{"formula": "Na2PdI2Br4", "sg": "I4/mmm", "xc": "r2SCAN meta-GGA", "mean atomic volume [Å³/atom]": 33}
{"formula": "LaCo2Ge", "sg": "R-3m", "xc": "PET-OMat-S (machine-learned potential)", "mean atomic volume [Å³/atom]": 18}